Ag3Zn2 (C2/m, #12)
functional: DFT (r2SCAN)
interband part of Im ε(ω) at a photon energy of 0.5 eV: 32
interband part of Im ε(ω) at a photon energy of 0.75 eV: 28
interband part of Im ε(ω) at a photon energy of 1 eV: 23
interband part of Im ε(ω) at a photon energy of 1.25 eV: 17
interband part of Im ε(ω) at a photon energy of 1.5 eV: 8.1
interband part of Im ε(ω) at a photon energy of 2 eV: 4.7

Ir2AuSn4 (R-3m)
functional: DFT (r2SCAN)
interband part of Im ε(ω) at a photon energy of 3 eV: 13
interband part of Im ε(ω) at a photon energy of 5 eV: 8.4

Au2GeTe (R-3m, #166)
functional: DFT (r2SCAN)
interband part of Im ε(ω) at a photon energy of 0.5 eV: 95
interband part of Im ε(ω) at a photon energy of 0.75 eV: 57
interband part of Im ε(ω) at a photon energy of 1 eV: 42
interband part of Im ε(ω) at a photon energy of 1.25 eV: 39
interband part of Im ε(ω) at a photon energy of 1.5 eV: 31
interband part of Im ε(ω) at a photon energy of 2 eV: 17

SrTaO3 (Imma)
functional: DFT (r2SCAN)
interband part of Im ε(ω) at a photon energy of 3 eV: 0.41
interband part of Im ε(ω) at a photon energy of 5 eV: 0.45

V2FeB2 (P4/mbm)
functional: DFT (r2SCAN)
interband part of Im ε(ω) at a photon energy of 0.5 eV: 66
interband part of Im ε(ω) at a photon energy of 0.75 eV: 47
interband part of Im ε(ω) at a photon energy of 1 eV: 40
interband part of Im ε(ω) at a photon energy of 1.25 eV: 36
interband part of Im ε(ω) at a photon energy of 1.5 eV: 32
interband part of Im ε(ω) at a photon energy of 2 eV: 23

CaZn8 (I4/mmm)
functional: DFT (r2SCAN)
interband part of Im ε(ω) at a photon energy of 0.5 eV: 146
interband part of Im ε(ω) at a photon energy of 0.75 eV: 118
interband part of Im ε(ω) at a photon energy of 1 eV: 73
interband part of Im ε(ω) at a photon energy of 1.25 eV: 54
interband part of Im ε(ω) at a photon energy of 1.5 eV: 35
interband part of Im ε(ω) at a photon energy of 2 eV: 19

WRu7 (P-6m2, #187)
functional: DFT (r2SCAN)
interband part of Im ε(ω) at a photon energy of 0.5 eV: 144
interband part of Im ε(ω) at a photon energy of 0.75 eV: 69
interband part of Im ε(ω) at a photon energy of 1 eV: 49
interband part of Im ε(ω) at a photon energy of 1.25 eV: 44
interband part of Im ε(ω) at a photon energy of 1.5 eV: 45
interband part of Im ε(ω) at a photon energy of 2 eV: 48

MgPd2Cu2 (C2/m, #12)
functional: DFT (r2SCAN)
interband part of Im ε(ω) at a photon energy of 0.5 eV: 56
interband part of Im ε(ω) at a photon energy of 0.75 eV: 22
interband part of Im ε(ω) at a photon energy of 1 eV: 12
interband part of Im ε(ω) at a photon energy of 1.25 eV: 13
interband part of Im ε(ω) at a photon energy of 1.5 eV: 13
interband part of Im ε(ω) at a photon energy of 2 eV: 13

Pt2O3 (Cmmm, #65)
functional: DFT (r2SCAN)
interband part of Im ε(ω) at a photon energy of 0.5 eV: 19
interband part of Im ε(ω) at a photon energy of 0.75 eV: 10
interband part of Im ε(ω) at a photon energy of 1 eV: 14
interband part of Im ε(ω) at a photon energy of 1.25 eV: 9.2
interband part of Im ε(ω) at a photon energy of 1.5 eV: 10
interband part of Im ε(ω) at a photon energy of 2 eV: 15

TiPtCu2 (P21/m)
functional: DFT (r2SCAN)
interband part of Im ε(ω) at a photon energy of 3 eV: 17
interband part of Im ε(ω) at a photon energy of 5 eV: 8.2

LaFeAl3 (Pm-3m, #221)
functional: DFT (r2SCAN)
interband part of Im ε(ω) at a photon energy of 0.5 eV: 20
interband part of Im ε(ω) at a photon energy of 0.75 eV: 29
interband part of Im ε(ω) at a photon energy of 1 eV: 19
interband part of Im ε(ω) at a photon energy of 1.25 eV: 17
interband part of Im ε(ω) at a photon energy of 1.5 eV: 23
interband part of Im ε(ω) at a photon energy of 2 eV: 17

Pd3Au3Te8 (R-3m, #166)
functional: r2SCAN+rVV10
interband part of Im ε(ω) at a photon energy of 3 eV: 7.4
interband part of Im ε(ω) at a photon energy of 5 eV: 6.9